Simulation summary

[Boltzmann equation in PET-MAD, on a structure that the potential relaxed and DFT didn't] Cs2CaSnO4 (space group P21/m), temperature: 300: MLIP-BTE fraction of phonon thermal conductivity arising from intermode tunneling at 300 K = 24 %, relative contribution of four-phonon processes to the scattering of heat-carrying modes at 300 K, from the Boltzmann transport equation with a machine-learned potential = 11 %, phonon mean free path at 50% cumulative lattice thermal conductivity at 300 K (BTE, machine-learning potential) = 5.0 nm
[Boltzmann equation in PET-OMat, on a structure that the potential relaxed and DFT didn't] BaHf(BO3)2 (space group R-3), temperature: 300: MLIP-BTE fraction of phonon thermal conductivity arising from intermode tunneling at 300 K = 14 %, relative contribution of four-phonon processes to the scattering of heat-carrying modes at 300 K, from the Boltzmann transport equation with a machine-learned potential = 21 %, phonon mean free path at 50% cumulative lattice thermal conductivity at 300 K (BTE, machine-learning potential) = 5.4 nm
[Boltzmann equation in PET-MAD, on a structure that the potential relaxed and DFT didn't] NaReN2 (space group R3m), temperature: 300: MLIP-BTE fraction of phonon thermal conductivity arising from intermode tunneling at 300 K = 0.0 %, relative contribution of four-phonon processes to the scattering of heat-carrying modes at 300 K, from the Boltzmann transport equation with a machine-learned potential = 10 %, phonon mean free path at 50% cumulative lattice thermal conductivity at 300 K (BTE, machine-learning potential) = 104.9 nm
[Boltzmann equation in PET-MAD, on a structure that the potential relaxed and DFT didn't] LaYO2Te (space group P4/nmm), temperature: 300: MLIP-BTE fraction of phonon thermal conductivity arising from intermode tunneling at 300 K = 2 %, relative contribution of four-phonon processes to the scattering of heat-carrying modes at 300 K, from the Boltzmann transport equation with a machine-learned potential = 10 %, phonon mean free path at 50% cumulative lattice thermal conductivity at 300 K (BTE, machine-learning potential) = 25.2 nm
[Boltzmann equation in PET-MAD, on a structure that the potential relaxed and DFT didn't] KNaCdO2 (space group Pnma), temperature: 300: MLIP-BTE fraction of phonon thermal conductivity arising from intermode tunneling at 300 K = 33 %, relative contribution of four-phonon processes to the scattering of heat-carrying modes at 300 K, from the Boltzmann transport equation with a machine-learned potential = 9 %, phonon mean free path at 50% cumulative lattice thermal conductivity at 300 K (BTE, machine-learning potential) = 14.0 nm
[Boltzmann equation in PET-MAD, on a structure that the potential relaxed and DFT didn't] AgRhO2 (space group R-3m), temperature: 300: MLIP-BTE fraction of phonon thermal conductivity arising from intermode tunneling at 300 K = 0.0 %, relative contribution of four-phonon processes to the scattering of heat-carrying modes at 300 K, from the Boltzmann transport equation with a machine-learned potential = 16 %, phonon mean free path at 50% cumulative lattice thermal conductivity at 300 K (BTE, machine-learning potential) = 80.7 nm
[Boltzmann equation in PET-MAD, on a structure that the potential relaxed and DFT didn't] Ba2ZnO2Te (space group Cmcm), temperature: 300: MLIP-BTE fraction of phonon thermal conductivity arising from intermode tunneling at 300 K = 14 %, relative contribution of four-phonon processes to the scattering of heat-carrying modes at 300 K, from the Boltzmann transport equation with a machine-learned potential = 10 %, phonon mean free path at 50% cumulative lattice thermal conductivity at 300 K (BTE, machine-learning potential) = 5.7 nm
[Boltzmann equation in PET-MAD, on a structure that the potential relaxed and DFT didn't] CsZnSb2 (space group P21/c), temperature: 300: MLIP-BTE fraction of phonon thermal conductivity arising from intermode tunneling at 300 K = 25 %, relative contribution of four-phonon processes to the scattering of heat-carrying modes at 300 K, from the Boltzmann transport equation with a machine-learned potential = 18 %, phonon mean free path at 50% cumulative lattice thermal conductivity at 300 K (BTE, machine-learning potential) = 7.6 nm
[Boltzmann equation in PET-MAD, on a structure that the potential relaxed and DFT didn't] BiGaO4 (space group I41md), temperature: 300: MLIP-BTE fraction of phonon thermal conductivity arising from intermode tunneling at 300 K = 4 %, relative contribution of four-phonon processes to the scattering of heat-carrying modes at 300 K, from the Boltzmann transport equation with a machine-learned potential = 5 %, phonon mean free path at 50% cumulative lattice thermal conductivity at 300 K (BTE, machine-learning potential) = 33.5 nm
[Boltzmann equation in PET-MAD, on a structure that the potential relaxed and DFT didn't] AgSr2ReO6 (space group P21/c), temperature: 300: MLIP-BTE fraction of phonon thermal conductivity arising from intermode tunneling at 300 K = 22 %, relative contribution of four-phonon processes to the scattering of heat-carrying modes at 300 K, from the Boltzmann transport equation with a machine-learned potential = 12 %, phonon mean free path at 50% cumulative lattice thermal conductivity at 300 K (BTE, machine-learning potential) = 10.2 nm
[Boltzmann equation in PET-MAD, on a structure that the potential relaxed and DFT didn't] AlZrF7 (space group Cmme), temperature: 300: MLIP-BTE fraction of phonon thermal conductivity arising from intermode tunneling at 300 K = 12 %, relative contribution of four-phonon processes to the scattering of heat-carrying modes at 300 K, from the Boltzmann transport equation with a machine-learned potential = 9 %, phonon mean free path at 50% cumulative lattice thermal conductivity at 300 K (BTE, machine-learning potential) = 12.4 nm
[Boltzmann equation in PET-MAD, on a structure that the potential relaxed and DFT didn't] Na2TaNbS4 (space group P-6m2), temperature: 300: MLIP-BTE fraction of phonon thermal conductivity arising from intermode tunneling at 300 K = 1 %, relative contribution of four-phonon processes to the scattering of heat-carrying modes at 300 K, from the Boltzmann transport equation with a machine-learned potential = 11 %, phonon mean free path at 50% cumulative lattice thermal conductivity at 300 K (BTE, machine-learning potential) = 41.1 nm
[Boltzmann equation in PET-OMAD, on a structure that the potential relaxed and DFT didn't] CsKPdAs2 (space group Cmcm), temperature: 300: MLIP-BTE fraction of phonon thermal conductivity arising from intermode tunneling at 300 K = 10 %, relative contribution of four-phonon processes to the scattering of heat-carrying modes at 300 K, from the Boltzmann transport equation with a machine-learned potential = 19 %, phonon mean free path at 50% cumulative lattice thermal conductivity at 300 K (BTE, machine-learning potential) = 13.3 nm
[Boltzmann equation in PET-MAD, on a structure that the potential relaxed and DFT didn't] BaAu2O4 (space group I41/a), temperature: 300: MLIP-BTE fraction of phonon thermal conductivity arising from intermode tunneling at 300 K = 3 %, relative contribution of four-phonon processes to the scattering of heat-carrying modes at 300 K, from the Boltzmann transport equation with a machine-learned potential = 7 %, phonon mean free path at 50% cumulative lattice thermal conductivity at 300 K (BTE, machine-learning potential) = 60.4 nm
[Boltzmann equation in PET-MAD, on a structure that the potential relaxed and DFT didn't] tetragonal barium tungstate, temperature: 300: MLIP-BTE fraction of phonon thermal conductivity arising from intermode tunneling at 300 K = 8 %, relative contribution of four-phonon processes to the scattering of heat-carrying modes at 300 K, from the Boltzmann transport equation with a machine-learned potential = 11 %, phonon mean free path at 50% cumulative lattice thermal conductivity at 300 K (BTE, machine-learning potential) = 17.1 nm
[Boltzmann equation in PET-OMAD, on a structure that the potential relaxed and DFT didn't] BaCuScTe3 (space group Cmcm), temperature: 300: MLIP-BTE fraction of phonon thermal conductivity arising from intermode tunneling at 300 K = 10 %, relative contribution of four-phonon processes to the scattering of heat-carrying modes at 300 K, from the Boltzmann transport equation with a machine-learned potential = 13 %, phonon mean free path at 50% cumulative lattice thermal conductivity at 300 K (BTE, machine-learning potential) = 11.5 nm
[Boltzmann equation in PET-MAD, on a structure that the potential relaxed and DFT didn't] zircon-type LuPO4 (space group I41/amd), temperature: 300: MLIP-BTE fraction of phonon thermal conductivity arising from intermode tunneling at 300 K = 2 %, relative contribution of four-phonon processes to the scattering of heat-carrying modes at 300 K, from the Boltzmann transport equation with a machine-learned potential = 6 %, phonon mean free path at 50% cumulative lattice thermal conductivity at 300 K (BTE, machine-learning potential) = 72.5 nm
[Boltzmann equation in PET-MAD, on a structure that the potential relaxed and DFT didn't] BeSc2S4 (space group Fd-3m), temperature: 300, grain: 50: MLIP-BTE fraction of phonon thermal conductivity arising from intermode tunneling at 300 K = 2 %, relative contribution of four-phonon processes to the scattering of heat-carrying modes at 300 K, from the Boltzmann transport equation with a machine-learned potential = 4 %, phonon mean free path at 50% cumulative lattice thermal conductivity at 300 K (BTE, machine-learning potential) = 56.0 nm, direction-averaged κL for 50 nm grains at 300 K from the phonon BTE with an MLIP = 5.61 W/m·K
[Boltzmann equation in PET-MAD, on a structure that the potential relaxed and DFT didn't] RbZnAlP2 (space group P3m1), temperature: 300: MLIP-BTE fraction of phonon thermal conductivity arising from intermode tunneling at 300 K = 1 %, relative contribution of four-phonon processes to the scattering of heat-carrying modes at 300 K, from the Boltzmann transport equation with a machine-learned potential = 10 %, phonon mean free path at 50% cumulative lattice thermal conductivity at 300 K (BTE, machine-learning potential) = 20.5 nm
[Boltzmann equation in PET-MAD, on a structure that the potential relaxed and DFT didn't] Na2ThP2 (space group P-3m1), temperature: 300: MLIP-BTE fraction of phonon thermal conductivity arising from intermode tunneling at 300 K = 1 %, relative contribution of four-phonon processes to the scattering of heat-carrying modes at 300 K, from the Boltzmann transport equation with a machine-learned potential = 5 %, phonon mean free path at 50% cumulative lattice thermal conductivity at 300 K (BTE, machine-learning potential) = 66.6 nm
[Boltzmann equation in PET-MAD, on a structure that the potential relaxed and DFT didn't] Cs3ReN3 (space group C2/m), temperature: 300: MLIP-BTE fraction of phonon thermal conductivity arising from intermode tunneling at 300 K = 27 %, relative contribution of four-phonon processes to the scattering of heat-carrying modes at 300 K, from the Boltzmann transport equation with a machine-learned potential = 17 %, phonon mean free path at 50% cumulative lattice thermal conductivity at 300 K (BTE, machine-learning potential) = 3.6 nm
[Boltzmann equation in PET-MAD, on a structure that the potential relaxed and DFT didn't] CaTeS3 (space group P212121), temperature: 300: MLIP-BTE fraction of phonon thermal conductivity arising from intermode tunneling at 300 K = 20 %, relative contribution of four-phonon processes to the scattering of heat-carrying modes at 300 K, from the Boltzmann transport equation with a machine-learned potential = 6 %, phonon mean free path at 50% cumulative lattice thermal conductivity at 300 K (BTE, machine-learning potential) = 9.7 nm
[Boltzmann equation in PET-MAD, on a structure that the potential relaxed and DFT didn't] LiTaO2 (space group R3m), temperature: 300: MLIP-BTE fraction of phonon thermal conductivity arising from intermode tunneling at 300 K = 1 %, relative contribution of four-phonon processes to the scattering of heat-carrying modes at 300 K, from the Boltzmann transport equation with a machine-learned potential = 16 %, phonon mean free path at 50% cumulative lattice thermal conductivity at 300 K (BTE, machine-learning potential) = 35.2 nm
[Boltzmann equation in PET-MAD, on a structure that the potential relaxed and DFT didn't] LiMgScBr6 (space group P-31c), temperature: 300: MLIP-BTE fraction of phonon thermal conductivity arising from intermode tunneling at 300 K = 23 %, relative contribution of four-phonon processes to the scattering of heat-carrying modes at 300 K, from the Boltzmann transport equation with a machine-learned potential = 9 %, phonon mean free path at 50% cumulative lattice thermal conductivity at 300 K (BTE, machine-learning potential) = 12.2 nm